Compound; System; Theory; Remark; Result
α-cristobalite SiO2(101) with 4.9 single silanols per nm²; "band of the symmetric N-C stretch of CH3 bonded to N (mixed with the N-N stretch of NH bonded to Hf and N; one mode per cell) at the reacting site after the step O-HfCl3* + Me2NNH2 → O-HfCl2(NHNMe2)* + HCl (earlier: HfCl4 binds at O-H and loses Cl as HCl), 1.6 nm² cell"; rev-vdW-DF2; "such values missed their lab check in r2SCAN+rVV10; the product may have lower forms"; harmonic wavenumber 806 cm-1
the reaction SiHI2* → SiI2* + H* on Ru/Si-terminated CsCl-type RuSi(110) precovered with 14.4 F per nm²; 0.97 nm² cell; harmonic transition-state theory on r²SCAN+rVV10//rev-vdW-DF2; "the same calculation in rev-vdW-DF2 missed its lab check on clean surfaces' barriers; the surface itself rearranges; the layer rearranges into a lower form than its reference; an adsorbed state may be short-lived; the layer has a lower arrangement that the search missed; the search may have missed a lower arrangement of the layer; may include a further rebuilding of the surface; the layer is metastable; only an estimate, as no saddle converged; may be too fast, as any rise to the separated fragments isn't counted"; log10 of the backward rate constant in s⁻¹ (300 °C, per site at unit coverages) 1.0